First-principles data

Crystal, Space group, Case, Functional, Remark, Result
CsTiSeS2(110) slab, "P-1, #2", film thickness 10.3 Å, HSEsol, -, computed VBM–CBM gap 1.1 eV
Ga4NP2Sb, "P3m1, #156", -, HSE06, -, electronic DOS in a window of about ±0.4 eV centered on the Fermi energy 0.074 states/eV per atom
β-B3Si, -, "neutral B interstitial, 32-atom cell, B-rich growth conditions", r²SCAN, -, E_form 3.7 eV
calcium zinc oxide CaZnO2, "Pnma, #62", "neutral Ca-site vacancy, 32 atoms per supercell", r²SCAN, -, total spin moment ms of the cell 2 μ_B; maximum local spin moment 0.178 μ_B
MoSn2O6, P42/mnm, -, r²SCAN, -, unit-cell edge length a 4.723 angstrom; cell parameter along the c axis 9.621 angstrom
hafnium zirconium tantalum silicide HfZrTa2Si2, "I4mm, #107", -, PET-OMat-S (machine-learned potential), -, bulk modulus 156 GPa
NaCl-type GaN, -, "Ga-site Mo, 1-in-27 replacement", r²SCAN+D3(BJ), -, total spin moment ms of the cell 3 μ_B; maximum local spin moment 1.905 μ_B
BiScTe3, R3m, "sheet, 2 layers", HSE06+D3, doubtful, ionization potential 5.5 eV
YZr2Ga intermetallic, "Cmcm, #63", "(110) face, film thickness 8.3 Å", SCAN+rVV10, doubtful: it includes the strain energy of another functional's geometry, E_surf 1.7 J m⁻²
ordered ZrIn0.5Al0.5(110) slab, "P4/mmm, #123", film thickness 6.5 Å, r²SCAN, -, E_surf 1.5 J m⁻²
UAu2Al2, Cmme, -, HSE03, not the ground state, magnetization M 0.6 μ_B/atom
HfFe4Al intermetallic, "F-43m, #216", "Hf-site vanadium, 1-in-4 replacement", MACE-MPA-0 (machine-learned potential), -, substitution energy E_sub 1.0 eV
ZrIr7 intermetallic, "Fm-3m, #225", "neutral interstitial H atom, 32-atom cell, Ir-rich growth conditions", PET-OMAD-S (machine-learned potential), -, E_form 0.5 eV
hafnium tin selenide HfSn2Se6, -, 2D sheet, PBEsol, -, CBM depth below vacuum 5.7 eV
nickel boride Ni7B3, "P63mc, #186", "neutral Ni-site vacancy (site 1 of 3), 40 atoms per supercell", HSEsol, -, electronic DOS in a window of about ±0.4 eV centered on the Fermi energy 0.326 states/eV per atom
Mo2Ni intermetallic, "I4/mcm, #140", "(101) face, film thickness 5.5 Å", r²SCAN, -, E_surf 2.9 J m⁻²
La4PoTe3, "Pm-3m, #221", -, PBEsol, -, longitudinal wave speed cL in a polycrystal 3.568 km/s; shear sound speed (polycrystalline) 1.764 km/s; Debye temperature from elastic wave velocities 182.7 K
Co2Ru4Ge2Si, Amm2, -, optPBE-vdW, doubtful: the cell and its end members may not have kept one structure, excess enthalpy over a mechanical mixture of P-62m Ru6Ge2Si and P-62m Co6Ge2Si -6.385 meV per atom
calcium silver tin sulfide CaAg2SnS4, "I-42m, #121", -, r²SCAN, -, unit-cell edge length a 6.155 angstrom; cell parameter along the c axis 10.82 angstrom
cesium potassium iridium fluoride Cs2KIrF6, "Fm-3m, #225", "(110) face, film thickness 12.8 Å", r²SCAN+SOC, -, ionization potential 3.8 eV
Mg3CdZn3O7, Cm, "neutral Mg vacancy (site 3 of 3), 28-atom cell", PBEsol, -, total spin moment ms of the cell 2 μ_B; maximum local spin moment 0.403 μ_B
ordered Hf2Se0.5S0.5, "P-6m2, #187", "Hf-site Zr (3-fold site), 1-in-16 replacement", r²SCAN+SOC, -, substitution energy E_sub -0.1 eV
BaSr4Ca4, I4/mmm, "neutral N interstitial, 27-atom cell, from the pure elements", r²SCAN+SOC, doubtful: it includes the strain energy of another functional's geometry, E_form -2.0 eV
TiV2C2, -, "(11-20) film, about 7 Å thick (on the ordered crystal's own axes)", HSE06, -, electronic DOS in a window of about ±0.2 eV centered on the Fermi energy 0.351 states/eV per atom
Au5Cu2 intermetallic, "C2/c, #15", "(001) face, film thickness 3.6 Å", EAM (force field), -, E_surf 1.9 J m⁻²
WIr3Co2 intermetallic, "C2/m, #12", "(110) face, film thickness 5.1 Å", r²SCAN, -, electronic DOS in a window of about ±0.2 eV centered on the Fermi energy 0.974 states/eV per atom; spin polarization near EF -17.88 %; maximum local spin moment 2.126 μ_B
Ta2WAl intermetallic, "P4/mmm, #123", -, HSEsol, -, cell volume per atom 16 Å3/atom
CsInBiH, P3m1, "(11-20) surface, 4.8 Å film", PBEsol, -, ionization potential 3.9 eV
MgCd4Zn3S8, P3m1, "In substituting for Zn (site 3 of 3), 16.7% In", r²SCAN, -, unit-cell edge length a 4.017 angstrom; cell parameter along the c axis 26.81 angstrom; average distance from the impurity site to the 4 nearest atoms 2.665 angstrom; relative variation of the volume per atom 2.606 %
PdZnF6, R-3, "(11-20) surface, 12.5 Å film", LDA, -, CBM depth below vacuum 8.1 eV
calcium lead bromide CaPb2Br6, -, "neutral Br-site vacancy (next to 1 Ca and 2 Pb) in a sheet, 27 atoms per supercell", r²SCAN, doubtful, ionization potential 5.1 eV
Ga2S2Te, I41md, "Br substituting for Te, 1 in 6", HSE06, -, computed maximum gap around the Fermi energy 1.584 eV; computed energy gap between occupied and unoccupied states 0.438 eV; total spin moment ms of the cell 1 μ_B; maximum local spin moment 0.139 μ_B